Calculated properties

Ca1 Sr4 Zn1 (space group P4/mmm, No. 123) | r2SCAN meta-GGA | bulk modulus 16 GPa